{"formula": "ZB GaAs", "case": "Pt replacing Ga (Pt_Ga), charge -2, spin 1/2, about Cs symmetry, nucleus: As with 4 Ga at 2.45 to 2.47 Å, 6.1 Å from the atom with the most spin, mean of 2 alike", "xc": "HSE06", "remark": "the isotropic part lacks core polarization; in a test radical the isotropic part was over 25% off the all-electron value", "principal ⁷⁵As hyperfine value (smallest in size) [MHz]": 39.5, "principal ⁷⁵As hyperfine value (middle in size) [MHz]": 40.2, "principal ⁷⁵As hyperfine value (largest in size) [MHz]": 63.0}
{"formula": "Ge(110), with one F on each top Ge atom", "case": "etch step (*Ge)(*GeF)GeF2 + HCl(g) → (*Ge)GeClF2 + *GeHF (HCl breaking the Ge-Ge chain bond; once the site has reacted with 1 F2), 1.36 nm² cell", "xc": "RPBE//r2SCAN+rVV10", "remark": "not checked against measurements", "adsorption energy before reaction (negative if bound) [eV]": 0.03, "reaction energy (from the separated reactants to the product) [eV]": 0.63, "reaction energy (from the separated reactants to the product, at the best site found) [eV]": 0.59}
{"formula": "V_S–H complex near the a-HfO2/1L-WS2 interface", "case": "1.5 Å into the monolayer WS2 from interface 1", "xc": "TASK", "remark": "one site in one model; one charge is only metastable; the passivant doesn't stay bonded at the defect; its depth differs with its charge; the same calculation in HSE06 missed its lab check", "transition level above valence band of monolayer WS2 (0/-1) [eV]": 1.86, "transition level above valence band of monolayer WS2 (-1/-2) [eV]": 2.09}
{"formula": "CH3CH2OH adsorbed on Ru(0001) precovered with 1.3 dmpd per nm²", "case": "1.59 nm² cell, dmpd: 2,4-dimethylpentadienyl", "xc": "r2SCAN+rVV10//rev-vdW-DF2", "remark": "the same calculation in rev-vdW-DF2 missed its lab check on clean surfaces", "adsorption energy (negative if bound) [eV]": -0.86}
{"formula": "clean m-HfO2(001)", "case": "surface O atom (bonded to 3 Hf; 2.7 Å below the adsorbate-free surface's top heavy atom) beside intact adsorbed SiMe3(NMe2), coverage 0.95 per nm²", "xc": "r2SCAN+rVV10", "remark": "the surface is metastable, as it has a lower form; a bond of the surface opens", "shortest bond length O-Hf [Å]": 2.02, "longest bond length O-Hf [Å]": 2.24}
{"formula": "Ir", "sg": "Fm-3m", "case": "cleavage fracture on a (111) plane decorated with Sc_Ir substitutional defects, 3.91 Sc per nm² or 1 per 4 primitive cells of the plane, neutral cell, cut between atomic planes 2.22 Å apart", "xc": "PBEsol on rescaled r2SCAN geometries", "remark": "the same calculation in r2SCAN missed its lab check", "change in the relaxed work of separation per Sc atom (its segregation energy from the crystal to the new surface, negative if it embrittles) [eV]": -0.35, "relative change in the relaxed work of separation (from the pure crystal's) [%]": -4.1}
{"formula": "F⁻/NH4⁺ attack on the Si–N bond of Si(OSiH3)2(NH2)–NHSiH3 (SiON cluster model) in water", "case": "3 further explicit waters, etchant at 1 mol/L, its parts already together, associative path", "xc": "PBE0-D3(BJ)/SMD//B3LYP-D4", "remark": "this method missed its lab check", "Gibbs energy of the reactant complex relative to the separated reactants (25 °C) [kJ/mol]": 23.7, "Gibbs energy of the first transition state relative to the separated reactants (Si-F forms, 25 °C) [kJ/mol]": 42.0, "Gibbs energy of the first intermediate relative to the separated reactants (adduct, 25 °C) [kJ/mol]": 24.2, "Gibbs energy of the second transition state relative to the separated reactants (H transfer, 25 °C) [kJ/mol]": 23.1, "Gibbs energy of the second intermediate relative to the separated reactants (adduct, 25 °C) [kJ/mol]": 8.9, "Gibbs energy of the third transition state relative to the separated reactants (Si-O forms, 25 °C) [kJ/mol]": 47.7}
{"formula": "hydroxylated bixbyite In2O3(111) surface with a bridging OH density of 3.4 nm⁻²", "case": "reaction O-H* + O-Sn(NMe2)3* → (O)2Sn(NMe2)2* + HNMe2 (later ligand exchange; following O-H* + Sn(NMe2)4 → O-Sn(NMe2)3* + HNMe2; the grafted Sn is bonded to one O of the surface), 1.78 nm² cell", "xc": "RPBE//r2SCAN+rVV10", "remark": "r2SCAN+rVV10 missed its lab check on barriers; a higher saddle may lie on the way; the saddle covers only a later part of the step; the saddle covers only part of the step", "reverse barrier (from the adsorbed products) [eV]": -0.04}
{"formula": "monoclinic ZrO2", "case": "Ga replacing Zr complexed with a vacant O site (Ga_Zr–Vac_O), charge 0, spin 1/2, on the O site with 3 Zr at a mean 2.09 Å, about C1 symmetry, nucleus: Zr with 7 O at 2.06 to 2.29 Å, 3.4 Å from the atom with the most spin", "xc": "HSE06", "remark": "hardly checked against measurements for such a metal; this charge is never the stable one; much of the isotropic part may be the PAW potential's error; the isotropic part is numerically unsure by about 3 MHz; the orbital term is left out, and may be large; the isotropic part lacks core polarization", "principal ⁹¹Zr hyperfine value (smallest in size) [MHz]": -8.90, "principal ⁹¹Zr hyperfine value (middle in size) [MHz]": -9.72, "principal ⁹¹Zr hyperfine value (largest in size) [MHz]": -10.4}
{"formula": "H2O2 on CO/Mo(110) at a precoverage of 12.5 CO/nm²", "case": "1.12 nm² cell", "xc": "rev-vdW-DF2", "net Bader charge on the adsorbate [e]": 0.02, "work function change on adsorption [eV]": -0.02, "highest harmonic wavenumber of the adsorbate [cm-1]": 3358}
{"formula": "dissociation of adsorbed SiHCl3 into adsorbed SiHCl2 and Cl on the F-covered, Si-terminated Mo3Si(110) surface (14.8 F nm⁻²)", "case": "1.35 nm² cell", "xc": "optB88-vdW//rev-vdW-DF2", "remark": "the same calculation in rev-vdW-DF2 missed its lab check on clean surfaces' barriers; the layer has a lower arrangement that the search missed; the barrier may be too high, as the path starts above the reactants' lowest state; the surface itself rearranges; counts from the reactant's rearranged layer; the top may be too high, as its layer is in a higher form than the reactant's; may include a further rebuilding of the surface; a lower path may have been missed", "energy of the transition state relative to the gas-phase reactant [eV]": 3.24}
{"formula": "SiC", "sg": "P6_3mc", "case": "Ga substituting for Si at the Si core of an intrinsic (vacancy-type) Frank partial, 4H polytype, Burgers vector 1/4[0001], line along ⟨11-20⟩, fault plane (0001), lowest core structure found, one defect per 12.3 Å of line", "xc": "r²SCAN", "remark": "this method missed its lab check in Si; the clean core has a lower form, which was corrected for", "binding energy to the dislocation (positive if they attract, Fermi level at mid-gap, charge 0 at the core and -1 in the bulk) [eV]": 1.00, "binding energy to the dislocation (positive if they attract, charge 0) [eV]": 2.18, "binding energy to the dislocation (positive if they attract, charge -1) [eV]": 0.73}
{"formula": "vapor-phase ligand metathesis of IrCl(CO)3 with Si2H6 giving IrH(CO)3 and SiH3SiH2Cl", "xc": "ωB97X-D3(BJ)", "transition-state entropy at 298 K and 1 bar (relative to the separated reactants, singlet path, step 1 of 2) [J/(mol K)]": -173.2, "zero-point contribution to the transition-state enthalpy (relative to the separated reactants, singlet path, step 1 of 2) [kJ/mol]": 5.1}
{"formula": "H-capped Si(110) with H bonded 1:1 to the top-layer Si atoms", "case": "Ru atom (bonded to 4 O) of intact adsorbed RuO4, coverage 0.80 per nm²", "xc": "HSE06 ΔSCF on r2SCAN+rVV10 geometries", "remark": "not checked against measurements; at best metastable, as a reacted form is lower; a bond of the surface opens; less sure, as electrons probably drifted into a level that the hole pulls down; less sure for a transition metal in a compound", "core-level Ru 3d5/2 binding-energy shift (relative to Ru bonded to 4 O in gaseous RuO4) [eV]": -6.80}
{"formula": "rock-salt MgO with 1 Zr on Mg sites and 1 Mg vacancy in a 16-formula-unit supercell", "case": "lowest arrangement found, stress-free, space group I4/mmm", "xc": "r2SCAN+rVV10", "remark": "not checked against measurements", "share of O in the valence band edge": 0.97, "share of Zr in the conduction band edge": 0.76, "share of O in the conduction band edge": 0.23}
{"formula": "tetragonal (P42/nmc) Hf0.5Zr0.5O2 with Y on 9.38% of the cation sites and V on 9.38% of the cation sites", "case": "stress-free, one quasi-random Hf13Zr13Y3V3O64 cell", "xc": "LDA", "remark": "the same calculation in r2SCAN+rVV10 missed its lab check", "mean static permittivity (at fixed strain)": 37.6, "lowest principal static permittivity (at fixed strain)": 25.2, "middle principal static permittivity (at fixed strain)": 37.5, "highest principal static permittivity (at fixed strain)": 50.2}
{"formula": "AlAs (space group F-43m) doped with Ge to 1.4×10²¹ cm⁻³ (6.25% substitution of Al)", "case": "periodic array of neutral dopants, at the undoped r2SCAN lattice, no spin-orbit coupling", "xc": "TASK on r2SCAN geometries", "remark": "not checked against measurements", "band velocity relative to the undoped band's (corrected for the array's band folding, conduction band, at the level that one electron per dopant would reach)": 0.99, "spectral weight kept by the unfolded band (conduction band, at the level that one electron per dopant would reach) [%]": 86, "share of the band on Ge (conduction band, at the level that one electron per dopant would reach) [%]": 14, "share of the band on the replaced atom before doping (conduction band, at the level that one electron per dopant would reach) [%]": 3.8}
{"formula": "amorphous indium zinc oxide with an atomic In:Zn ratio of 5:1", "case": "In atom (neighbours O at 2.00, 2.05, 2.09 and 2.13 Å; nearest metal Zn at 3.16 Å; 3.96 Å from the defect) at interstitial H (charge +1; as a hydroxyl; nearest metals In at 2.6 Å, In at 2.7 Å, In at 2.8 Å, In at 2.9 Å and In at 3.1 Å)", "xc": "HSE06 on r2SCAN geometries", "remark": "such values missed their lab check, which had only other elements; a learned potential made the glass", "quadrupole coupling C_Q of ¹¹⁵In [MHz]": -273, "field-gradient asymmetry η": 0.39}
{"formula": "the reaction CH3C(O)CC(CH3)O* → CH3CCC(CH3)O* + O* on Al/Rh-terminated RhAl(110) precovered with 5.9 O per nm²", "case": "1.01 nm² cell", "xc": "RPBE//rev-vdW-DF2", "remark": "not checked against measurements; the surface itself rearranges", "reaction energy (each species adsorbed separately) [eV]": -0.08}
{"formula": "O vacancy with 2 N in place of 2 O beside it near the interface of orthorhombic HfO2(100) on amorphous SiO2", "case": "0.7 Å into the orthorhombic HfO2 from interface 1", "xc": "r²SCAN", "remark": "one site in one model; shallow levels aren't counted; involves a charge at which two N have bonded as N2 or its anion; the defect moves or rebonds away from this site; includes a wider rearrangement of the stack; its depth differs with its charge", "stable charge with the Fermi level at the VBM of orthorhombic HfO2 [e]": 6, "stable charge with the Fermi level at the CBM of orthorhombic HfO2 [e]": -2}
{"formula": "bare niobium (110) facet", "case": "etch step CHF3(g) → CHF (on 4 Nb) + 2 F (each on 3 Nb) (CHF3 breaking its C-F bond), 1.23 nm² cell", "xc": "rev-vdW-DF2//r2SCAN+rVV10", "remark": "not checked against measurements", "activation barrier (from the adsorbed state) [eV]": 0.62, "transition-state energy (relative to the separated reactants) [eV]": 0.50, "reverse barrier [eV]": 5.26, "overall barrier (largest rise from any state to a later one) [eV]": 0.62}
{"formula": "amorphous indium gallium oxide with an atomic In:Ga ratio of 2:1", "case": "In atom (bonded to 5 O; 3.37 Å from the defect) at an O vacancy (charge +2; the missing O was bonded to 2 In and 1 Ga; nearest metals Ga at 2.1 Å, In at 2.3 Å, In at 2.4 Å, In at 3.4 Å and In at 3.6 Å)", "xc": "r²SCAN", "remark": "such values missed their lab check, which had only other elements; a learned potential made the glass", "quadrupole coupling C_Q of ¹¹⁵In [MHz]": 274, "field-gradient asymmetry η": 0.12}
{"formula": "reaction Al(Me-amd)(CH3)* → Al(CH3)* + Me-amd* on Al/Cu-terminated θ-CuAl2(101)", "case": "Me-amd: N,N'-dimethylacetamidinate", "xc": "rev-vdW-DF2", "Al-N distance in the transition state (breaking bond) [Å]": 2.48, "magnitude of the transition state's imaginary frequency (rigid slab) [cm-1]": 45, "net Bader charge on the adsorbate in the transition state [e]": -0.50, "zero-point correction to the forward barrier [eV]": 0.00}
{"formula": "InP", "sg": "F-43m", "case": "primary P recoil, bonded to 4 In, 144-atom cell at 0 K, kicked about 3° off [111], 68° from pointing at a bonded neighbour, on a line that passes 2.2 Å from the In atom 4.4 Å ahead, one trajectory after a recoil of 9.09 eV", "xc": "r2SCAN molecular dynamics", "potential energy over the perfect crystal's (at 4.31 fs) [eV]": 0.40, "potential energy over the perfect crystal's (at 5.84 fs) [eV]": 0.65, "potential energy over the perfect crystal's (at 8.96 fs) [eV]": 1.20, "potential energy over the perfect crystal's (at 12.2 fs) [eV]": 1.72, "potential energy over the perfect crystal's (at 17.26 fs) [eV]": 2.36, "potential energy over the perfect crystal's (at 26.29 fs) [eV]": 3.54}
{"formula": "chlorinated α-Al2O3 (0001), terminal Cl at 5.1 nm⁻², bridging OH at 5.1 nm⁻²", "case": "surface O atom (bonded to 2 Al, and to Si of the adsorbate; 2.0 Å below the adsorbate-free surface's top heavy atom) beside the adsorbed product of the step O-H* + SiH(NMe2)3 → O-SiH(NMe2)2* + HNMe2, coverage 0.73 per nm²", "xc": "r2SCAN ΔSCF on r2SCAN+rVV10 geometries", "remark": "its lab check passed, but had no case like this; the product may have lower forms", "core-level O 1s binding energy (from the vacuum level of the adsorbate-free surface, calibrated to one measured line) [eV]": 539.19, "core-level O 1s binding-energy shift (relative to the substrate's own line) [eV]": 1.07, "initial-state part of the O 1s shift (relative to the substrate's own line) [eV]": 1.32, "final-state (screening) part of the O 1s shift (relative to the substrate's own line) [eV]": -0.25}
{"formula": "Si4O5N2 on Si(001)", "case": "O atom (bonded to 2 Si at 1.62 to 1.63 Å with an angle of 151°; 2.3 Å from the defect's centre; 0.3 Å into the amorphous Si4O5N2 from the interface) at interstitial H (charge +1; 1.3 Å into the Si from the interface) in a stack", "xc": "r2SCAN ΔSCF on HSE06 geometries", "remark": "atoms' shifts narrowly missed their lab check; one small model of the interface", "core-level O 1s binding-energy shift (relative to the mean line inside the amorphous Si4O5N2 without the defect) [eV]": -0.13}
{"formula": "phosphorus-doped oxide (PSG) with 1 P per 8 Si (Si32P4O74 cell)", "case": "reaction P=O + H2 → P(H)-OH of one molecule with one P=O bond, at one 1.45 Å bond picked for a low transition state, with the attacked P bonded to 4 O, and the double bond's O to 1 P", "xc": "transition-state theory on r2SCAN+rVV10", "remark": "not checked against measurements; the glass is a bond-switching model; other bonds change too; the highest of 2 saddles; a higher saddle may lie on the way; no tunnelling or back reaction", "log10 of the prefactor in s⁻¹ (including the zero-point term, 900 °C)": 11.3}
{"formula": "hexagonal GaN", "case": "Sb replacing Ga (Sb_Ga), charge +1, 1 unpaired electron, no free-carrier scattering, 1e20 defects/cm³, averaged over directions", "xc": "PBEsol (partly with r2SCAN force constants) + T-matrix and Boltzmann transport", "remark": "the same calculation in r2SCAN missed its lab check on dopants that give free carriers; the defect's scattering is probably a little low; leaves out scattering by the defect's spin or reorientation", "lattice thermal conductivity at 300 K (with only the defect's force-constant change) [W/(m K)]": 85.9}
{"formula": "oxygen vacancy (V_O) close to the interface between amorphous La2O3 and amorphous HfO2", "case": "1.2 Å into the amorphous La2O3 from interface 1, at a site bonded to 1 Hf + 3 La", "xc": "TASK", "remark": "one site in one model; includes a wider rearrangement of the stack; not converged with the cell's size; a lower structure may be missing; the same calculation in HSE06 missed its lab check", "effective correlation energy U (charge +1) [eV]": 0.81}
{"formula": "zircon (ZrSiO4)", "case": "Al replacing Si complexed with N replacing O (Al_Si–N_O), charge +3, spin 1/2, about C1 symmetry, nucleus: Si with 4 O at 1.62 to 1.64 Å, 3.04 Å from the atom with the most spin", "xc": "r2SCAN on HSE06 geometries", "remark": "the isotropic part lacks core polarization", "isotropic ²⁹Si hyperfine coupling a [MHz]": -0.14, "axial ²⁹Si hyperfine coupling b (A∥ = a + 2b) [MHz]": -0.47}
{"formula": "α-quartz SiO2", "sg": "P3221", "case": "Ga on Si's site next to Sn on Si's site, charge 0, spin 1/2, about C1 symmetry, nucleus: Si with 4 O at 1.59 to 1.62 Å, 3.34 Å from the atom with the most spin", "xc": "HSE06", "remark": "the isotropic part lacks core polarization", "principal ²⁹Si hyperfine value (smallest in size) [MHz]": 0.09, "principal ²⁹Si hyperfine value (middle in size) [MHz]": 1.22, "principal ²⁹Si hyperfine value (largest in size) [MHz]": 1.32}
{"formula": "gas-phase dissociative ionization e⁻ + Hf(NMe2)3(O2CH) → Hf(NMe2)3 + O2CH⁺ (rearranged) + 2 e⁻", "xc": "r2SCAN-D4//ωB97X-D3(BJ)", "remark": "not checked against measurements", "thermochemical threshold energy at 0 K [eV]": 13.40}